Computed values

- monoclinic YAl3N4 (No. 8), silver substitutional on aluminum, ordered-alloy cell, site 2a, N coordination number 4, mean interatomic distance to these N atoms 1.96 Å: r2SCAN (remark: the spin is unsure) local moment on the Ag atom (charge 0, in its PAW sphere) 0.22 μB, local moment on the Ag atom (charge -1, in its PAW sphere) 0.16 μB